r²SCAN with semicore states predicts that an O atom (bonded to 2 Ga and 1 Zn at 1.82 to 2.01 Å) (the lower in coupling of 2 such) in a-InGaZnO4 (low density, 4.75 g/cc) (defect-free, quenched sample 2) (remark: such values missed their lab check; a learned potential made the glass) has a NQCC C_Q for ¹⁷O of 4.22 MHz.